1. Hf2CN (space group #12), atomic ordering with C2/m symmetry: optB88-vdW computed VBM–CBM gap 0.0 eV
2. CuSiP2 (space group #122): DFT-PBE volume per atom 18 Å³/atom
3. Ag4PdNiSn2 (space group #6): DFT-PBEsol shortest Sn nearest-neighbour distance 2.738 Å, maximum distance from Sn to its first-shell neighbors 3.080 Å
4. In2AlP2As (space group #156): MACE-MPA-0 (machine-learned potential) K_0 68 GPa